Computed values

PBEsol predicts that Cd3Au4Zr2 (space group P-3m1) has a bulk elastic modulus of 129 GPa.
HSE06 predicts that Nb2HfN (space group P4/nmm) (remark: doubtful: the average over energy may be far from the value at the Fermi level itself, and can even change the other way) has a mean density of states in a window of roughly ±0.2 eV centred on E_F of 0.586 states/eV per atom.
PBEsol gives Fe2Pr2O3Se2 (space group I4/mmm) (biaxially strained by +1.5% in the (001) plane) a degree of spin polarisation around E_F of 69.60 %, a maximum spin magnetic moment on a single atom of 2.929 μ_B, an energy difference ΔE with respect to the unstrained lattice of 2.761 meV/atom and an average in-plane stress (σ_xx + σ_yy)/2 (tensile > 0) of 2.261 GPa.
PET-OMat-S (machine-learned potential) predicts that RhPdAs (space group P4/nmm) (+1.6% uniaxial strain along [100]) has an energy difference ΔE with respect to the unstrained lattice of 1.514 meV/atom and a stress along the uniaxial loading direction (positive for tension) of 1.838 GPa.